Within PBEsol, BaSrZrMnO6 (F-43m) (magnetic configuration: parallel) is found to have a volume of 12.6 Å³/atom.
SrCu3Ge4O12 (Im-3) was studied in HSEsol, where its theoretical band gap equals 3.55 eV.